Relaxed structures from a DFT study of interstitial Ru at the perfect screw dislocation in Si (Fd-3m)

They can include metastable forms and reference structures, such as a clean host or a free molecule. Learned potentials proposed many of the starting structures, and made any amorphous part.

The defect in the dipole's cell (RuSi576, charge -2), relaxed in r2SCAN:
577
Lattice="20.3435 -18.8596 1.9249 19.8426 18.8596 -1.9245 0 0 15.3992" pbc="T T T"
Si 28.894 9.816 -0.943
Si 13.283 8.97 -0.708
Si 26.66 9.072 -0.722
Si 13.281 6.613 -0.636
Si 15.507 9.766 -0.563
Si 24.414 13.01 -0.57
Si 17.77 5.871 -0.465
Si 24.446 5.923 -0.522
Si 19.977 9.036 -0.496
Si 22.199 9.843 -0.532
Si 15.504 12.121 -0.536
Si 22.191 12.202 -0.483
Si 17.721 12.93 -0.453
Si 19.988 6.68 -0.449
Si 17.799 3.517 -0.322
Si 17.696 15.286 -0.322
Si 19.905 16.103 -0.292
Si 13.575 -0.453 0.048
Si 15.742 0.36 -0.029
Si 39.005 0.373 0.033
Si 19.827 18.455 -0.037
Si 26.823 -0.329 0.074
Si 5.588 0.442 0.085
Si 29.045 0.443 0.271
Si 24.678 -3.49 0.381
Si 13.51 -2.812 0.361
Si 5.482 2.786 0.361
Si 34.467 3.437 0.417
Si 26.9 -2.671 0.519
Si 11.323 -3.7 0.647
Si 32.25 2.571 0.586
Si 7.716 3.511 0.607
Si 11.31 -6.019 0.725
Si 7.712 5.886 0.698
Si 29.147 -6.667 0.816
Si 30.019 6.67 0.869
Si 30.023 9.028 0.934
Si 9.927 6.658 1.04
Si 9.928 9.023 0.953
Si 9.058 -6.684 1.05
Si 31.363 -5.901 1.119
Si 31.347 -3.53 1.168
Si 27.778 3.645 1.242
Si 27.774 5.974 1.178
Si 12.16 9.779 1.169
Si 25.55 9.852 1.247
Si 12.207 2.677 1.346
Si 14.413 5.842 1.334
Si 25.548 12.216 1.306
Si 6.763 -2.663 1.383
Si 16.637 6.641 1.433
Si 23.332 6.706 1.412
Si 16.63 8.997 1.379
Si 23.323 9.063 1.377
Si 18.85 9.803 1.427
Si 14.379 12.903 1.376
Si 4.544 -3.486 1.503
Si 33.594 -2.874 1.472
Si 25.585 2.786 1.541
Si 14.43 3.485 1.486
Si 21.112 5.901 1.483
Si 18.839 12.159 1.467
Si 21.057 12.967 1.464
Si 10.287 -0.548 1.605
Si 18.926 2.732 1.637
Si 21.138 3.544 1.617
Si 21.027 15.322 1.603
Si 33.299 -0.574 1.857
Si 23.387 -0.381 1.918
Ru 30.824 -0.165 1.946
Si 35.532 0.341 1.934
Si 2.179 0.416 1.913
Si 12.409 0.354 1.883
Si 19.001 0.382 1.903
Si 25.562 0.432 1.867
Si 16.793 -0.434 1.953
Si 6.673 -0.338 2.031
Si 19.136 -16.132 2.197
Si 21.352 -15.31 2.21
Si 21.302 -3.538 2.204
Si 16.842 -2.786 2.184
Si 23.517 -2.725 2.246
Si 21.345 -12.952 2.338
Si 19.098 -6.703 2.337
Si 21.318 -5.894 2.344
Si 14.628 -3.589 2.29
Si 35.607 2.694 2.293
Si 4.356 3.578 2.285
Si 16.865 -12.235 2.385
Si 23.566 -12.142 2.408
Si 16.874 -9.873 2.431
Si 23.58 -9.779 2.436
Si 19.097 -9.062 2.383
Si 14.637 -5.944 2.423
Si 14.639 -13.048 2.485
Si 25.829 -6.594 2.502
Si 28.121 -3.398 2.527
Si 10.158 -2.771 2.515
Si 12.416 -9.09 2.632
Si 25.802 -8.958 2.567
Si 12.421 -6.742 2.636
Si 31.13 3.496 2.606
Si 28.067 -5.79 2.675
Si 8.813 2.868 2.653
Si 31.145 5.856 2.728
Si 8.709 0.562 2.931
Si 28.897 9.83 2.913
Si 7.938 -5.865 3.042
Si 30.288 -2.381 2.96
Si 11.061 5.851 3.032
Si 32.498 -6.725 3.066
Si 28.883 2.904 3.14
Si 13.279 8.997 3.138
Si 26.667 9.069 3.148
Si 7.948 -3.496 3.158
Si 28.858 0.601 3.164
Si 11.063 3.484 3.177
Si 13.287 6.635 3.215
Si 26.671 6.71 3.161
Si 24.447 5.929 3.335
Si 15.508 9.775 3.287
Si 22.196 9.837 3.315
Si 15.497 12.131 3.312
Si 24.41 13 3.269
Si 34.708 -3.605 3.42
Si 17.763 5.864 3.381
Si 19.983 6.674 3.396
Si 19.975 9.031 3.351
Si 22.188 12.195 3.363
Si 17.715 12.94 3.396
Si 36.911 -2.786 3.538
Si 3.393 -2.718 3.484
Si 15.571 2.695 3.469
Si 17.789 3.508 3.523
Si 24.47 3.575 3.461
Si 17.69 15.298 3.525
Si 22.259 2.765 3.563
Si 19.901 16.106 3.56
Si 3.235 -0.377 3.823
Si 36.806 -0.43 3.773
Si 26.781 -0.341 3.766
Si 15.615 0.353 3.827
Si 22.315 0.413 3.825
Si 39.032 0.378 3.832
Si 19.81 18.457 3.822
Si 13.388 -0.46 3.93
Si 20.121 -0.403 3.854
Si 5.401 0.438 3.901
Si 32.362 0.477 3.929
Si 22.486 -16.093 4.106
Si 17.965 -3.57 4.123
Si 20.178 -2.755 4.098
Si 17.994 -15.364 4.152
Si 24.673 -3.487 4.23
Si 13.497 -2.804 4.209
Si 5.47 2.797 4.21
Si 17.994 -13.001 4.286
Si 24.691 -12.926 4.333
Si 20.217 -12.188 4.271
Si 20.224 -9.828 4.309
Si 22.447 -9.018 4.346
Si 15.763 -6.726 4.334
Si 22.452 -6.658 4.291
Si 17.982 -5.924 4.255
Si 26.9 -2.672 4.335
Si 34.505 3.521 4.278
Si 15.76 -9.082 4.37
Si 24.676 -5.848 4.383
Si 13.532 -12.237 4.454
Si 26.914 -12.139 4.5
Si 13.541 -9.886 4.512
Si 26.924 -9.779 4.507
Si 11.263 -3.525 4.462
Si 32.278 2.764 4.465
Si 7.657 3.688 4.491
Si 11.27 -5.9 4.561
Si 30.304 -0.378 4.586
Si 7.673 6.009 4.561
Si 29.152 -9.013 4.743
Si 29.167 -6.647 4.657
Si 30.019 6.664 4.719
Si 9.934 9.038 4.796
Si 30.021 9.023 4.784
Si 9.053 -6.667 4.91
Si 31.396 -5.896 4.94
Si 31.372 -3.528 4.897
Si 9.925 6.678 4.88
Si 12.16 9.804 5.022
Si 27.794 5.916 5.063
Si 25.537 9.871 5.093
Si 6.772 -2.695 5.202
Si 12.217 2.648 5.223
Si 27.792 3.555 5.163
Si 14.413 5.829 5.179
Si 16.631 8.992 5.225
Si 23.317 9.066 5.227
Si 25.534 12.225 5.157
Si 14.376 12.932 5.22
Si 4.55 -3.502 5.34
Si 33.579 -2.773 5.328
Si 14.439 3.467 5.34
Si 21.105 5.903 5.331
Si 16.638 6.634 5.283
Si 23.322 6.709 5.262
Si 18.852 9.804 5.274
Si 18.842 12.163 5.311
Si 21.063 12.971 5.31
Si 25.578 2.789 5.399
Si 21.036 15.328 5.448
Si 8.689 0.533 5.453
Si 18.918 2.732 5.482
Si 21.13 3.548 5.464
Si 6.568 -0.371 5.735
Si 33.611 -0.414 5.676
Si 18.983 0.381 5.727
Si 25.682 0.441 5.685
Si 16.791 -0.436 5.755
Si 23.464 -0.37 5.768
Si 2.179 0.412 5.803
Si 35.791 0.368 5.775
Si 12.307 0.323 5.877
Si 19.147 -16.13 6.033
Si 16.836 -2.786 6.024
Si 21.362 -15.319 6.051
Si 14.624 -3.594 6.136
Si 21.307 -3.528 6.055
Si 23.525 -2.716 6.097
Si 35.663 2.71 6.121
Si 4.351 3.572 6.14
Si 21.349 -12.962 6.182
Si 16.885 -12.201 6.236
Si 19.107 -9.046 6.234
Si 19.105 -6.691 6.19
Si 21.325 -5.884 6.194
Si 14.665 -12.992 6.344
Si 23.57 -12.156 6.255
Si 16.886 -9.847 6.281
Si 23.571 -9.799 6.284
Si 25.8 -6.652 6.345
Si 14.638 -5.948 6.264
Si 25.799 -9.014 6.411
Si 12.413 -6.729 6.439
Si 28.024 -3.5 6.379
Si 8.821 2.756 6.358
Si 12.41 -9.085 6.456
Si 28.026 -5.864 6.523
Si 10.167 -2.881 6.509
Si 31.119 3.515 6.489
Si 31.131 5.875 6.597
Si 10.27 -0.575 6.782
Si 28.893 9.823 6.762
Si 32.494 -6.695 6.922
Si 7.921 -5.86 6.901
Si 30.285 -2.926 6.88
Si 11.044 5.849 6.872
Si 7.918 -3.495 7.037
Si 30.413 -0.618 6.953
Si 11.031 3.481 6.997
Si 26.65 6.745 6.984
Si 13.283 8.972 6.971
Si 26.655 9.089 6.984
Si 28.911 2.767 7.083
Si 13.282 6.615 7.053
Si 15.505 9.772 7.127
Si 15.499 12.131 7.148
Si 24.414 13.009 7.129
Si 17.771 5.869 7.233
Si 24.44 5.93 7.181
Si 19.989 6.679 7.25
Si 19.978 9.037 7.203
Si 22.199 9.844 7.168
Si 22.19 12.203 7.215
Si 17.719 12.934 7.243
Si 34.702 -3.568 7.255
Si 3.411 -2.72 7.327
Si 15.589 2.702 7.328
Si 24.454 3.574 7.315
Si 36.917 -2.78 7.395
Si 22.244 2.766 7.411
Si 17.801 3.516 7.378
Si 17.695 15.291 7.374
Si 19.907 16.103 7.406
Si 22.293 0.413 7.644
Si 13.578 -0.452 7.749
Si 3.356 -0.376 7.681
Si 20.089 -0.404 7.688
Si 26.662 -0.375 7.717
Si 36.869 -0.431 7.674
Si 32.447 0.326 7.658
Si 15.746 0.361 7.67
Si 39.056 0.385 7.709
Si 19.835 18.454 7.664
Si 5.584 0.439 7.782
Si 20.169 -2.755 7.944
Si 22.481 -16.094 7.963
Si 18.032 -15.338 7.995
Si 17.956 -3.564 7.971
Si 28.757 0.564 8.04
Si 18.013 -12.983 8.132
Si 20.231 -12.18 8.117
Si 22.447 -6.663 8.142
Si 17.975 -5.92 8.105
Si 24.655 -3.505 8.08
Si 13.512 -2.811 8.061
Si 5.48 2.784 8.059
Si 34.522 3.474 8.111
Si 24.688 -12.932 8.192
Si 20.229 -9.824 8.156
Si 15.757 -9.078 8.222
Si 22.45 -9.02 8.194
Si 15.755 -6.722 8.187
Si 24.67 -5.864 8.228
Si 26.876 -2.702 8.212
Si 13.525 -12.219 8.31
Si 11.324 -3.698 8.348
Si 32.304 2.655 8.255
Si 7.714 3.505 8.306
Si 26.905 -12.133 8.398
Si 13.528 -9.857 8.362
Si 26.913 -9.783 8.386
Si 11.311 -6.017 8.426
Si 7.71 5.879 8.397
Si 29.154 -6.678 8.514
Si 29.149 -9.039 8.6
Si 30.015 6.684 8.581
Si 30.023 9.04 8.643
Si 9.926 6.647 8.739
Si 9.928 9.009 8.653
Si 9.058 -6.679 8.754
Si 31.387 -5.955 8.844
Si 31.387 -3.606 8.889
Si 27.764 6.008 8.888
Si 12.171 9.734 8.869
Si 12.206 2.679 9.044
Si 27.76 3.687 8.963
Si 14.411 5.843 9.028
Si 25.548 9.857 8.956
Si 25.545 12.22 9.01
Si 6.762 -2.664 9.082
Si 16.636 6.64 9.128
Si 23.33 6.708 9.117
Si 16.629 8.996 9.069
Si 23.321 9.066 9.079
Si 18.849 9.804 9.125
Si 14.388 12.892 9.071
Si 4.543 -3.487 9.202
Si 33.596 -2.816 9.203
Si 25.576 2.793 9.243
Si 14.429 3.485 9.183
Si 21.11 5.901 9.186
Si 18.837 12.161 9.164
Si 21.056 12.968 9.162
Si 10.286 -0.547 9.305
Si 18.925 2.732 9.34
Si 21.137 3.544 9.324
Si 21.026 15.322 9.303
Si 33.539 -0.471 9.558
Si 23.346 -0.381 9.625
Si 2.184 0.413 9.613
Si 12.408 0.355 9.582
Si 19.005 0.383 9.612
Si 25.511 0.432 9.563
Si 35.738 0.351 9.627
Si 16.796 -0.431 9.657
Si 6.665 -0.339 9.732
Si 19.153 -16.123 9.888
Si 21.363 -15.308 9.906
Si 21.292 -3.539 9.904
Si 16.844 -2.784 9.885
Si 23.504 -2.725 9.946
Si 21.347 -12.953 10.035
Si 19.098 -6.7 10.037
Si 21.316 -5.894 10.043
Si 14.63 -3.587 9.992
Si 35.656 2.697 9.981
Si 4.353 3.571 9.987
Si 16.883 -12.219 10.083
Si 23.566 -12.15 10.106
Si 16.88 -9.861 10.13
Si 23.569 -9.793 10.135
Si 19.102 -9.057 10.082
Si 14.64 -5.942 10.124
Si 14.66 -13.022 10.182
Si 25.796 -6.633 10.199
Si 28.041 -3.503 10.243
Si 10.157 -2.77 10.216
Si 12.417 -9.085 10.337
Si 25.789 -8.987 10.267
Si 12.423 -6.737 10.338
Si 31.164 3.48 10.297
Si 28.032 -5.869 10.376
Si 8.81 2.865 10.354
Si 31.156 5.846 10.424
Si 28.774 0.583 10.483
Si 8.704 0.56 10.632
Si 28.896 9.833 10.621
Si 7.937 -5.862 10.745
Si 11.06 5.845 10.734
Si 32.524 -6.785 10.773
Si 30.274 -2.823 10.789
Si 28.915 2.878 10.81
Si 13.285 8.976 10.845
Si 7.947 -3.494 10.86
Si 11.061 3.48 10.877
Si 13.289 6.62 10.918
Si 26.672 6.712 10.878
Si 26.667 9.071 10.857
Si 24.448 5.928 11.039
Si 15.512 9.762 10.981
Si 22.194 9.838 11.016
Si 15.507 12.114 11.006
Si 24.408 13.003 10.971
Si 34.716 -3.615 11.12
Si 17.761 5.866 11.081
Si 19.981 6.675 11.097
Si 19.972 9.032 11.051
Si 22.186 12.196 11.063
Si 17.719 12.935 11.099
Si 36.922 -2.792 11.244
Si 3.392 -2.719 11.185
Si 15.569 2.697 11.169
Si 17.787 3.509 11.224
Si 24.473 3.572 11.171
Si 17.692 15.293 11.233
Si 22.262 2.764 11.27
Si 19.901 16.105 11.263
Si 26.779 -0.332 11.444
Si 3.227 -0.379 11.531
Si 36.864 -0.439 11.517
Si 15.614 0.355 11.529
Si 30.397 -0.605 11.62
Si 13.387 -0.459 11.631
Si 20.129 -0.401 11.568
Si 32.52 0.329 11.578
Si 5.396 0.436 11.605
Si 22.326 0.415 11.552
Si 39.068 0.377 11.555
Si 19.806 18.454 11.554
Si 22.485 -16.097 11.807
Si 17.966 -3.569 11.825
Si 20.179 -2.755 11.802
Si 18.028 -15.348 11.85
Si 24.658 -3.486 11.928
Si 13.497 -2.803 11.91
Si 5.466 2.794 11.913
Si 18.007 -12.991 11.986
Si 24.685 -12.935 12.035
Si 20.227 -12.182 11.972
Si 20.226 -9.824 12.009
Si 22.448 -9.018 12.047
Si 15.764 -6.726 12.036
Si 22.448 -6.658 11.993
Si 17.984 -5.924 11.957
Si 26.88 -2.67 12.04
Si 34.515 3.473 11.97
Si 15.763 -9.083 12.072
Si 24.671 -5.85 12.082
Si 32.301 2.657 12.127
Si 13.542 -12.242 12.154
Si 26.909 -12.155 12.201
Si 13.544 -9.888 12.213
Si 26.912 -9.8 12.209
Si 11.264 -3.523 12.162
Si 7.654 3.683 12.193
Si 11.27 -5.898 12.263
Si 7.669 6.002 12.264
Si 29.141 -9.049 12.447
Si 29.147 -6.692 12.367
Si 30.03 6.645 12.419
Si 9.93 9.025 12.506
Si 30.026 9.011 12.482
Si 9.053 -6.663 12.613
Si 9.922 6.667 12.585
Si 31.405 -6.044 12.665
Si 31.412 -3.73 12.689
Si 12.164 9.767 12.737
Si 27.815 5.875 12.757
Si 25.535 9.872 12.798
Si 6.771 -2.694 12.903
Si 12.216 2.647 12.923
Si 27.843 3.498 12.865
Si 14.412 5.827 12.886
Si 16.63 8.992 12.928
Si 23.316 9.065 12.928
Si 25.533 12.226 12.859
Si 14.39 12.881 12.921
Si 4.548 -3.501 13.042
Si 33.591 -2.85 13.045
Si 14.437 3.466 13.042
Si 21.104 5.903 13.032
Si 16.636 6.634 12.984
Si 23.322 6.707 12.965
Si 18.852 9.802 12.976
Si 18.844 12.16 13.015
Si 21.064 12.971 13.012
Si 25.606 2.783 13.098
Si 8.687 0.532 13.155
Si 18.917 2.733 13.183
Si 21.13 3.548 13.167
Si 21.036 15.328 13.15
Si 6.567 -0.371 13.437
Si 18.983 0.382 13.434
Si 25.762 0.447 13.425
Si 33.595 -0.513 13.468
Si 16.791 -0.436 13.457
Si 23.52 -0.366 13.485
Si 35.767 0.331 13.493
Si 2.175 0.41 13.52
Si 12.304 0.323 13.576
Si 19.15 -16.132 13.742
Si 16.836 -2.786 13.726
Si 21.364 -15.32 13.757
Si 14.624 -3.595 13.836
Si 21.312 -3.526 13.758
Si 23.531 -2.713 13.806
Si 35.643 2.675 13.836
Si 4.348 3.572 13.844
Si 21.349 -12.963 13.886
Si 16.881 -12.218 13.937
Si 19.104 -9.052 13.936
Si 19.106 -6.694 13.892
Si 21.327 -5.884 13.898
Si 14.66 -13.026 14.042
Si 23.568 -12.159 13.958
Si 16.882 -9.859 13.983
Si 23.567 -9.803 13.986
Si 25.792 -6.659 14.044
Si 14.638 -5.949 13.965
Si 30.273 -0.615 14.03
Si 25.793 -9.02 14.112
Si 12.414 -6.732 14.139
Si 28.017 -3.51 14.075
Si 8.821 2.755 14.06
Si 12.412 -9.089 14.157
Si 28.012 -5.874 14.222
Si 10.166 -2.881 14.208
Si 31.148 3.462 14.174
Si 31.145 5.836 14.288
Si 30.272 -2.89 14.508
Si 10.269 -0.575 14.482
Si 7.919 -5.858 14.602
Si 11.043 5.847 14.577
Si 32.506 -6.744 14.658
Si 7.917 -3.494 14.737
Si 11.031 3.479 14.7
Si 26.662 6.722 14.676
Si 28.969 2.692 14.788
Si 34.72 -3.635 14.959
Si 3.41 -2.719 15.028
Si 15.587 2.701 15.029
Si 24.468 3.567 15.011
Si 36.912 -2.792 15.101
Si 22.254 2.763 15.107
Si 32.149 0.234 15.27
Si 22.315 0.41 15.345
Si 3.361 -0.376 15.388
Si 20.103 -0.404 15.387
Si 36.796 -0.446 15.42
Si 20.172 -2.755 15.646
Si 22.478 -16.095 15.671
Si 18.014 -15.355 15.702
Si 17.958 -3.565 15.671
Si 18.004 -12.997 15.837
Si 20.224 -12.185 15.819
Si 22.456 -6.658 15.845
Si 17.975 -5.922 15.806
Si 24.687 -12.932 15.895
Si 20.227 -9.827 15.859
Si 15.756 -9.084 15.923
Si 22.45 -9.017 15.896
Si 15.755 -6.726 15.887
Si 24.681 -5.851 15.931
Si 13.526 -12.233 16.007
Si 26.903 -12.13 16.1
Si 13.529 -9.868 16.06
Si 26.911 -9.779 16.087
Si 29.144 -9.03 16.301
